Simulation summary

Calculations on the decomposition PF3* → PF2* + F* over Si-terminated PtSi(011), indexed with b < a < c with harmonic transition-state theory on RPBE//rev-vdW-DF2 (remark: the reactant is unbound in this method, so this means little) yield a log10 of the forward rate constant in s⁻¹ at 200 °C of 7.5, a log10 of the forward rate constant in s⁻¹ at 300 °C of 8.6 and a log10 of the forward rate constant in s⁻¹ at 400 °C of 9.4.
Calculations on heavily phosphorus-doped 3C-SiC (F-43m, doping concentration 3.0×10²¹ cm⁻³, 6.25% C-site substitution) (neutral dopants arranged periodically, fixed undoped r2SCAN cell, without spin-orbit interaction) with r2SCAN (remark: the same calculation in HSE06 missed its lab check) yield a calculated energy gap change due to doping, between the band edges of host character of -0.211 eV.
Calculations on the band of the rock of CH3 bonded to Si (the 2nd highest in wavenumber of 3 such; one mode per cell) at the reacting site after the step N-H* + SiMe3Cl → N-SiMe2Cl* + CH4 on β-Si3N4(0001) (NH2: 6.0 nm⁻², NH: 6.0 nm⁻²) (lateral cell size 1.5 nm²) with rev-vdW-DF2 (remark: such values missed their lab check in r2SCAN+rVV10; the product may have lower forms) yield a band position (harmonic approximation) of 745 cm-1.
With transition-state theory on CCSD(T)//PBE0-D3(BJ), we obtain for the gas-phase reaction Ti(vinyl)(NMe2)3 → TiH(NMe2)3 + C2H2 (remark: not checked against measurements) a log10 of the high-pressure-limit unimolecular rate constant k∞ in s⁻¹ at 200 °C of -9.4, a log10 of the high-pressure-limit unimolecular rate constant k∞ in s⁻¹ at 300 °C of -5.4 and a log10 of the high-pressure-limit unimolecular rate constant k∞ in s⁻¹ at 400 °C of -2.6.
Calculations on t-phase HfO2 (P42/nmc) with 6.25% Al (cation-site basis) and 1.56% compensating O vacancies (O-site basis) (film constrained in plane to the (001) net of the polar phase, biaxially strained by +1%, own lowest-energy orientation, alloy modeled by one Hf30Al2O63 SQS) with r2SCAN+rVV10 (remark: not checked against measurements; the tetragonal cell is distorted, and is tetragonal only on average) yield a calculated band gap E_g (counting any defect levels) of 4.74 eV.
Calculations on SiCl3N(C(CH3)(NCH3))(CH3)_ad → Me-amd_ad + SiCl3_ad at the Si-terminated (011) surface of MnP-structured RhSi (b < a < c) (Me-amd: N,N'-dimethylacetamidinate) with rev-vdW-DF2 (remark: this method missed its lab check; a lower path, on which other bonds change too, may exist; only an estimate, as no saddle converged) yield an E_a,app (from the gas-phase reactant) of 0.17 eV.
Calculations on the gas-phase dissociation AlH3(thf)⁻ (in loosely held pieces) → AlH2(thf)⁻ (as loosely held pieces) + H (thf: tetrahydrofuran) with ωB97M-V//ωB97X-D3(BJ) (remark: not checked against measurements; the ion is at best metastable; a dipole-bound anion wouldn't show in this basis) yield a ΔE_diss(0 K) of 2.76 eV.
With ωB97M-V//ωB97X-D3(BJ), we obtain for the reactant complex of the gas-phase reaction Si(CH3)3(NHSi(CH3)3) + cyclo[OSiH2OSiH2] → Si(CH3)3(NHSiH2OSiH2OSi(CH3)3) (singlet; second reactant: a molecular model of a siloxane ring of two Si; surface modeled: silica) (remark: not checked against measurements) an enthalpy minus the summed enthalpies of the isolated reactants, all at 298 K of -23.0 kJ mol⁻¹.
With CCSD(T) with measured sublimation enthalpies and rev-vdW-DF2's formation energy of the solid, we obtain for the reaction 3/2 [RhCl(PF3)2]2(g) + 11/2 SiH4(g) → Rh3Si4(s) + 6 PF3(g) + 3/2 SiCl2(g) + 11 H2(g) a change in enthalpy on reaction, ΔH, at 298 K of -3.28 eV.
Calculations on few-layer WS2 (N = 4) stacked as AbA–BaB–AcA–CaC (bottom-up stacking notation, uppercase anions) with r2SCAN+rVV10 (remark: not checked against measurements) yield a zone-center VBM energy with the top-side vacuum level set to zero of -5.377 eV, a layer-resolved VBM weight (layer 1, numbered bottom to top) of 7 %, a layer-resolved VBM weight (layer 2, numbered bottom to top) of 34 %, a layer-resolved VBM weight (layer 3, numbered bottom to top) of 46 %, a layer-resolved VBM weight (layer 4, numbered bottom to top) of 14 % and a CBM energy at 0.53 of the distance from Γ to K, referenced to the top-surface vacuum level of -4.093 eV.
Calculations on gaseous B2(OH)4 (name: tetrahydroxydiboron) with ωB97M-V//ωB97X-D3(BJ) (remark: the ion is at best metastable) yield a change in cation energy upon geometry optimization from the neutral structure of -1.27 eV.
Calculations on a neutral Zn atom on Ga's site in H-precovered GaN(0001) (75% H coverage of the top-layer atoms, lateral cell area 1.05 nm²) with HSE06-D3(BJ)//r2SCAN+rVV10 (remark: r2SCAN+rVV10 missed its lab check; the polar slab has an unscreened field) yield a segregation energy from the fifth atomic layer to the top atomic layer (a covered site) (negative if favourable) of -0.43 eV and a segregation energy from the fifth atomic layer to the top atomic layer (a threefold site) (negative if favourable) of -0.59 eV.
Calculations on Ti7Cl16 (Pnnm) with r2SCAN+rVV10//rev-vdW-DF2 (remark: not checked against measurements; open d shells are described poorly without a U; a lower electronic state may exist) yield a heat of formation of -1.94 eV per atom.
With transition-state theory on HSE06-D3(BJ)//r2SCAN+rVV10, we obtain for the reaction GeH4(g) → GeH3* + H* (dissociative adsorption) at the two atoms of one dimer (bare Si and bare Si) on clean Si(001)-2×1, with one Ga atom in the nearest like top site that isn't bonded to the site (2.36 nm² cell) (remark: r2SCAN+rVV10 missed its lab check on barriers) a log10(rate/s⁻¹) per free site from the gas at 1 Torr, 400 °C of 3.4, a log10(rate/s⁻¹) per free site from the gas at 1 Torr, 600 °C of 3.3, a log10(rate/s⁻¹) per free site from the gas at 1 Torr, 800 °C of 3.3, a log10(rate/s⁻¹) per free site from the gas at 1 Torr, 1000 °C of 3.4, a common logarithm of the rate constant in s⁻¹ for the adsorbed reactant to cross the barrier at 400 °C of 8.5 and a common logarithm of the rate constant in s⁻¹ for the adsorbed reactant to cross the barrier at 600 °C of 9.2.
Calculations on a Ga atom (bonded to 4 O; 2.59 Å from the defect) at interstitial H (charge -1; as H on metal; nearest metals Ga at 1.6 Å, Ga at 1.9 Å, Ga at 2.6 Å, Zn at 2.7 Å and Zn at 3.2 Å) in amorphous Ga-Zn-O with Ga:Zn = 2:1 with LAK on r2SCAN geometries (remark: such values missed their lab check; a learned potential made the glass; usually not the lowest form at this charge) yield a ⁷¹Ga quadrupolar coupling constant C_Q of -13.2 MHz.
With ωB97M-V//ωB97X-D3(BJ), we obtain for the gas-phase dissociation Ti(NH2)3(NMe2)⁻ → Ti(NH2)3 + NMe2⁻ (remark: not checked against measurements) a ΔE_diss(0 K) of 2.94 eV.
With r2SCAN+rVV10, we obtain for P21/c ZrO2 co-doped with 6.25% Gd and 3.12% Ce on the cation sublattice, charge-compensated by vacancies on 1.56% of O sites (zero external stress, random alloy modelled by one Zr29Gd2CeO63 SQS) (remark: not checked against measurements) a VRH bulk modulus of 163 GPa and a shear modulus (Voigt–Reuss–Hill average) of 87 GPa.
Calculations on the etch step (*Ge)SiF3 + HF(g) → *GeH + SiF4(g) (HF breaking the last Si-Ge back bond; once the site has reacted with 2 F2; Ge in place of two of the site's Si neighbours) on Si(100)(2×1)-F, one F atop each dimer atom (lateral cell area of 1.18 nm²) with r2SCAN+rVV10 yield a zero-point correction to the adsorption energy before reaction of 0.07 eV.
Calculations on Ca on Al's site in α-Al2O3 (R-3c) (charge -1) with r2SCAN + T-matrix (remark: not checked against measurements; the defect's scattering is probably a little low; a weak resonance can come from the cell's size) yield a phonon-scattering resonance frequency f_res of 5.1 THz.
With r2SCAN, we obtain for interstitial O in amorphous Ga-Zn oxide (Ga:Zn = 5:1) (charge -2, as an oxide ion, with O bonded to Ga at 1.83 Å, Ga at 1.88 Å, Zn at 1.93 Å) (remark: a learned potential made the glass) a wavenumber of the highest harmonic normal mode of the defect in a frozen host of 697 cm-1 and a Bader charge on that O atom of -1.31 e.
Calculations on interstitial C at the Σ3 (112)[1-10] symmetric tilt grain boundary in L12 Al3Sc (segregant areal density 0.61 nm^-2) with r2SCAN + Landauer transport (remark: this method missed its lab check on pure metals' clean boundaries; may not be converged) yield a solute-induced increase in specific grain boundary resistance of 0.090 fΩ m², a specific resistance of 1.87 fΩ m², a mean electron reflectance of 51.3 % and a Landauer G/A of 0.2742 ×10¹⁵ S/m².
With LAK on r2SCAN geometries, we obtain for an O atom (bonded to 1 In and 2 Zn; 3.11 Å from the defect) at an O vacancy holding one H (charge +1; as H on metal; the missing O was bonded to 3 In; nearest metals In at 2.1 Å, In at 2.1 Å, In at 2.6 Å, In at 3.3 Å and Zn at 3.5 Å) in amorphous phase of In-Ga-Zn-O with 2:1:2 cation stoichiometry (remark: such values missed their lab check; a learned potential made the glass) a ¹⁷O NMR quadrupolar coupling parameter C_Q of 4.44 MHz.
With HSE06 ΔSCF on r2SCAN geometries, we obtain for In on Sn's site next to Sb on Sn's site in rutile SnO2 (P42/mnm) (charge 0, atom: Sb with 6 O at 1.96 to 2.01 Å, part of the defect) (remark: such values missed their lab check, which had only other elements) a Sb 3d core-level binding energy shift relative to substitutional Sb on the Sn site in charge state +1 of -0.51 eV.
Calculations on the reaction Zr(PMe3)* + PMe3(g) → Zr(PMe3)2* at a top Zr atom (originally bonded to 6 F) on β-ZrF4(100) surface (lateral cell area of 1.54 nm²) with r2SCAN+rVV10 (remark: not checked against measurements; a state may be metastable) yield a reaction energy of ligand uptake of -0.50 eV.